DFT results

Crystal; System; Functional; Remark; Minimum Γ-point optical phonon wavenumber (24-atom cell, without LO/TO splitting) [cm^-1]; Highest optical phonon frequency at q = 0 (24-atom cell, no non-analytical correction) [cm^-1]
rutile polymorph of TiO₂; (101)-oriented film, 50% of the strain needed to match WO₂, P1 symmetry; PBEsol; not checked against measurements; 24; 771